First-principles data

crystal, symmetry, system, method, remark, result
α-alumina, R-3c, "Ga at the Al position complexed with an Al vacancy (GaAl–VAl), at the global minimum of its migration energy profile", HSE, a rival form or path lies close; not checked against measurements, "P_min (q = -3, E_F at VBM), lowest principal value of the elastic dipole tensor P_ij (P > 0 for expansion) 1.5 eV; elastic dipole tensor, middle principal component, q = -3, E_F at VBM, positive if the defect expands the lattice 22.9 eV; largest elastic dipole eigenvalue at charge -3, Fermi energy at the valence-band maximum (positive if the lattice expands) 22.9 eV"
4H-silicon carbide, -, "B at the C position complexed with F at the C position (BC–FC), lowest-energy structure taken separately for each charge", r²SCAN, not checked against measurements, "algebraically smallest eigenvalue of P_ij, the elastic dipole tensor, in the 0 charge state (positive if the crystal expands) -2.1 eV; intermediate eigenvalue of the elastic dipole tensor in charge state 0 (positive for lattice expansion) 14.7 eV; largest principal value of the elastic dipole tensor in charge state 0 (positive for lattice expansion) 26.3 eV"